| crystal | symmetry | theory | remark | ΔH_mix relative to Na₂HgGeS₄ (I4̄2m) and Cu₂HgGeS₄ (I4̄2m) [meV per atom] |
|---|---|---|---|---|
| HgCuNaGeS₄ | C2, No. 5 | DFT-LDA | doubtful: it includes the strain energy of another functional's geometry | 17.66 |